| Crystal | Case | Method | Remark | log10 of the uptake rate ratio, TiSi$_{2}$(001) versus SiO$_{2}$, 250 °C | log10 of the uptake rate ratio, TiSi$_{2}$(001) versus SiO$_{2}$, 350 °C |
|---|---|---|---|---|---|
| adsorbate-free C54-TiSi$_{2}$(001) with respect to amorphous SiO$_{2}$ with 4.1 surface OH groups/nm² | initial uptake of bis(acetylacetonato)dicarbonylruthenium with no inhibitor, precursor at 10 Pa | transition-state theory on r²SCAN+rVV10 (no better than guessing on published processes) | this method missed its lab check on sticking probabilities; first steps on ideal surfaces, not a film's selectivity; one patch of a glass that a learned potential made; the slab has a lower form; this approach missed its lab check on selectivity; uptake on SiO2 is rough; uptake on TiSi2(001) may be too high | 11.9 | 10.4 |